First-principles data

low-density amorphous InGaZnO4 (4.75 g/cm³), In atom (neighbours O at 2.12, 2.12 and 2.13 Å; nearest metal In at 3.25 Å; 2.36 Å from the defect) with the most spin in its sphere at an O vacancy (charge +1; the missing O was bonded to 3 In and 1 Ga; nearest metals In at 2.3 Å, Ga at 2.3 Å, In at 2.4 Å, In at 2.5 Å and In at 3.6 Å) by r²SCAN (remark: a learned potential made the glass; this form is never the stable one in HSE06) → s contribution to the local spin moment in the PAW sphere 0.078 electrons, l = 1 projected spin population in the atom's PAW augmentation sphere 0.064 electrons, d spin density integrated over the atom's PAW sphere 0.008 electrons